Simulation summary

compound & space group & system & method & remark & smallest-magnitude principal value of the ¹⁰³Rh hyperfine tensor [MHz] & intermediate-magnitude principal value of the ¹⁰³Rh hyperfine tensor [MHz] & largest-magnitude principal value of the ¹⁰³Rh hyperfine tensor [MHz] & core-polarisation contribution to the isotropic ¹⁰³Rh hyperfine constant [MHz] \\
\hline
β-Si$_3$N$_4$ & P6$_3$/m & Rh interstitial (Rh$_{i}$), charge 0, spin 1/2, about C1 symmetry, nucleus: Rh with 4 N at 2.38 to 2.58 Å and 2 Si at 2.52 to 2.72 Å, part of the defect and with the most spin & DFT-HSE06 & transition-metal guests' couplings missed their lab check; the orbital term is left out, and may be large & 42.3 & 85.3 & 128 & 16.0 \\